Computed values

Si0.5Ge0.5(100)-(2×1) precovered with 1 ML Cl (one per dimer atom), after adsorptive uptake of 13.1 O/nm², reaction 1/2 O2(g) → O(surface), 1.23 nm² supercell / RPBE//r2SCAN+rVV10 (remark: r2SCAN+rVV10 missed its lab check on metals; a rebuilt layer, which a real surface needn't reach; one random arrangement of the alloy) / mean differential reaction energy over the range from zero to this coverage -3.32 eV / coverage-averaged reaction energy, 6.5 nm⁻² → this coverage -3.42 eV
hydroxylated (0001) surface of wurtzite ZnO with 5.6 nm⁻² bridging OH, after Br-for-OH exchange of 1.8 nm⁻², reaction OH(surface) + HBr(g) → Br(surface) + H2O(g), 1.08 nm² supercell / rev-vdW-DF2//r2SCAN+rVV10 (remark: not checked against measurements; a rebuilt layer, which a real surface needn't reach; the polar slab has an unscreened field) / mean differential reaction energy over the range from zero to this coverage -1.31 eV / coverage-averaged reaction energy, 0.9 nm⁻² → this coverage -1.26 eV
surface formed by adsorbing 0.9 I per nm² on clean NiSi(010) (Miller indices in the Pnma cell whose shortest axis is b), reaction 1/2 I2(g) → I(surface), 1.13 nm² supercell / r2SCAN+rVV10 (remark: not checked against measurements; the starting surface has a lower form) / mean differential reaction energy over the range from zero to this coverage -1.82 eV
initially clean Ir(111) after adsorption of 7.9 F atoms per nm², reaction HF(g) → F(surface) + 1/2 H2(g), 0.76 nm² supercell / rev-vdW-DF2//r2SCAN+rVV10 (remark: r2SCAN+rVV10 missed its lab check) / mean differential reaction energy over the range from zero to this coverage 0.30 eV
initially adsorbate-free monoclinic HfO2(-111) after uptake of 3.1 HBr per nm², reaction HBr(g) → HBr(surface, split or whole), 1.31 nm² supercell / RPBE//r2SCAN+rVV10 (remark: not checked against measurements; a rebuilt layer, which a real surface needn't reach) / mean differential reaction energy over the range from zero to this coverage -1.11 eV / coverage-averaged reaction energy, 1.5 nm⁻² → this coverage -0.97 eV
4H-SiC(0001), with one H on each top Si atom, after replacing 3.1 H per nm² by F, reaction H(surface) + 1/2 F2(g) → F(surface) + 1/2 H2(g), 0.98 nm² supercell / r2SCAN+rVV10 (remark: this method missed its lab check on metals; on the hexagonally stacked one of this polytype's two terraces) / mean differential reaction energy over the range from zero to this coverage -4.21 eV
initially bare Cu(111), after adsorbing 27.3 F per nm², reaction HF(g) → F(surface) + 1/2 H2(g), 0.66 nm² cell / r2SCAN+rVV10 (remark: this method missed its lab check; a rebuilt layer, which a real surface needn't reach) / mean differential reaction energy over the range from zero to this coverage -0.02 eV
rearranged form of bare β-Ga2O3(010), after replacing 2.9 O per nm² by 2 F each, reaction O(surface) + 2 HF(g) → 2 F(surface) + H2O(g), 1.37 nm² cell / RPBE//r2SCAN+rVV10 (remark: not checked against measurements; a rebuilt layer, which a real surface needn't reach) / mean differential reaction energy over the range from zero to this coverage -1.10 eV / coverage-averaged reaction energy, 0.7 nm⁻² → this coverage -0.92 eV
initially clean W(110) after adsorption of 1.2 O atoms per nm², reaction H2O(g) → O(surface) + H2(g), 0.85 nm² supercell / RPBE//r2SCAN+rVV10 (remark: r2SCAN+rVV10 missed its lab check) / mean differential reaction energy over the range from zero to this coverage -1.45 eV
initially bare bixbyite In2O3(111), after replacing 0.6 O per nm² by 2 F each, reaction O(surface) + 2 HF(g) → 2 F(surface) + H2O(g), 1.78 nm² cell / HSE06//r2SCAN+rVV10 (remark: not checked against measurements) / mean differential reaction energy over the range from zero to this coverage -2.05 eV
initially unpassivated silicon (111), 2×2 adatom model with rest atoms, after adsorbing 2.6 hydrogen atoms per nm², reaction H(g) → H(surface), 1.53 nm² supercell / RPBE//r2SCAN+rVV10 (remark: r2SCAN+rVV10 missed its lab check on metals; a rebuilt layer, which a real surface needn't reach) / mean differential reaction energy over the range from zero to this coverage -3.15 eV
initially clean Pd(111) after adsorption of 11.4 H atoms per nm², reaction 1/2 H2(g) → H(surface), 0.79 nm² supercell / RPBE//r2SCAN+rVV10 (remark: r2SCAN+rVV10 missed its lab check; r2SCAN+rVV10's magnetism here may be an artefact) / mean differential reaction energy over the range from zero to this coverage -0.32 eV / coverage-averaged reaction energy, 7.6 nm⁻² → this coverage -0.28 eV
initially clean Al(111) after adsorption of 1.2 I atoms per nm², reaction I(g) → I(surface), 0.83 nm² supercell / RPBE//r2SCAN+rVV10 (remark: r2SCAN+rVV10 missed its lab check) / mean differential reaction energy over the range from zero to this coverage -2.03 eV
HBr/a-InGaZnO4 (coverage 0.9 nm⁻², clean starting surface), reaction HBr(g) → HBr(surface, split or whole), 1.16 nm² supercell / rev-vdW-DF2//r2SCAN+rVV10 (remark: not checked against measurements; one patch of a glass that a learned potential made) / mean differential reaction energy over the range from zero to this coverage -2.48 eV
RuAl(110) + 8.0 S/nm² (adsorbed on the bare surface), reaction S(g) → S(surface), 1.00 nm² supercell / rev-vdW-DF2//r2SCAN+rVV10 (remark: r2SCAN+rVV10 missed its lab check; r2SCAN+rVV10's magnetism here may be an artefact) / mean differential reaction energy over the range from zero to this coverage -5.16 eV
initially bare NiAl(110), after adsorbing 13.0 I per nm², reaction HI(g) → I(surface) + 1/2 H2(g), 0.92 nm² cell / r2SCAN+rVV10 (remark: this method missed its lab check; a rebuilt layer, which a real surface needn't reach) / mean differential reaction energy over the range from zero to this coverage -0.89 eV
anatase TiO2(101) after O-to-Br exchange of 3.4 O atoms/nm² (2 Br per O removed), starting from the clean surface, reaction O(surface) + Br2(g) → 2 Br(surface) + 1/2 O2(g), 1.16 nm² supercell / RPBE//r2SCAN+rVV10 (remark: not checked against measurements) / mean differential reaction energy over the range from zero to this coverage 1.35 eV
β-Si3N4(0001) with 6.0 NH2 and 6.0 NH per nm², after adsorbing 2.7 HCl per nm², reaction HCl(g) → HCl(surface, split or whole), 1.50 nm² cell / rev-vdW-DF2//r2SCAN+rVV10 (remark: not checked against measurements) / mean differential reaction energy over the range from zero to this coverage -1.13 eV / coverage-averaged reaction energy, 1.3 nm⁻² → this coverage -1.21 eV
initially bare AlN(10-10), after adsorbing 9.7 HBr per nm², reaction HBr(g) → HBr(surface, split or whole), 0.93 nm² cell / rev-vdW-DF2//r2SCAN+rVV10 (remark: not checked against measurements; a rebuilt layer, which a real surface needn't reach) / mean differential reaction energy over the range from zero to this coverage -2.12 eV / coverage-averaged reaction energy, 6.5 nm⁻² → this coverage -0.71 eV
hydroxylated α-cristobalite SiO2(101) with 4.9 single silanols per nm², after adsorption of 0.6 HF per nm², reaction HF(g) → HF(surface, split or whole), 1.63 nm² supercell / rev-vdW-DF2//r2SCAN+rVV10 (remark: not checked against measurements) / mean differential reaction energy over the range from zero to this coverage -0.95 eV
initially clean Mo(100) after adsorption of 20.2 F atoms per nm², reaction HF(g) → F(surface) + 1/2 H2(g), 0.79 nm² supercell / RPBE//r2SCAN+rVV10 (remark: r2SCAN+rVV10 missed its lab check; a rebuilt layer, which a real surface needn't reach; r2SCAN+rVV10's magnetism here may be an artefact) / mean differential reaction energy over the range from zero to this coverage -0.64 eV
TiN(100) + 2.8 Cl/nm² (adsorbed on the bare surface), reaction Cl(g) → Cl(surface), 0.71 nm² supercell / rev-vdW-DF2//r2SCAN+rVV10 (remark: not checked against measurements) / mean differential reaction energy over the range from zero to this coverage -3.82 eV
hydroxylated rutile SnO2(110), with 4.7 terminal OH and 4.7 bridging OH per nm², after replacing 0.8 OH per nm² by F, reaction OH(surface) + 1/2 F2(g) → F(surface) + 1/2 O2(g) + 1/2 H2(g), 1.29 nm² cell / HSE06//r2SCAN+rVV10 (remark: not checked against measurements; sensitive to the slab's thickness) / mean differential reaction energy over the range from zero to this coverage -0.54 eV
monolayer MoS2 + 2.9 Cl/nm² adsorbed, reaction 1/2 Cl2(g) → Cl(surface), 1.40 nm² supercell / RPBE//r2SCAN+rVV10 (remark: not checked against measurements; a rebuilt layer, which a real surface needn't reach; this coverage is unstable against its neighbours, or a lower structure was missed) / mean differential reaction energy over the range from zero to this coverage 0.76 eV
fluorinated α-Al2O3(0001) with 15.3 μ-F per nm², after adsorbing 5.8 HF/nm², reaction HF(g) → HF(surface, split or whole), 1.37 nm² supercell / r2SCAN+rVV10 (remark: not checked against measurements; a rebuilt layer, which a real surface needn't reach) / mean differential reaction energy over the range from zero to this coverage -0.73 eV / coverage-averaged reaction energy, 4.4 nm⁻² → this coverage -0.90 eV
initially clean diamond(100)-(2×1) with symmetric dimers after adsorption of 7.9 F atoms per nm², reaction HF(g) → F(surface) + 1/2 H2(g), 1.01 nm² supercell / RPBE//r2SCAN+rVV10 (remark: r2SCAN+rVV10 missed its lab check on metals; r2SCAN+rVV10's magnetism here may be an artefact) / mean differential reaction energy over the range from zero to this coverage -0.78 eV
initially clean Ru(0001) after adsorption of 11.9 Cl atoms per nm², reaction HCl(g) → Cl(surface) + 1/2 H2(g), 0.76 nm² supercell / rev-vdW-DF2//r2SCAN+rVV10 (remark: r2SCAN+rVV10 missed its lab check) / mean differential reaction energy over the range from zero to this coverage -0.98 eV
initially clean Ag(111) after adsorption of 3.5 Cl atoms per nm², reaction Cl(g) → Cl(surface), 0.86 nm² supercell / r2SCAN+rVV10 (remark: this method missed its lab check) / mean differential reaction energy over the range from zero to this coverage -3.34 eV
initially clean (100) surface of NiO after 5.8 O per nm² have each been replaced by 2 Cl, reaction O(surface) + 2 HCl(g) → 2 Cl(surface) + H2O(g), 1.38 nm² supercell / rev-vdW-DF2//r2SCAN+rVV10 (remark: not checked against measurements; a rebuilt layer, which a real surface needn't reach) / mean differential reaction energy over the range from zero to this coverage -1.62 eV / coverage-averaged reaction energy, 2.9 nm⁻² → this coverage -1.57 eV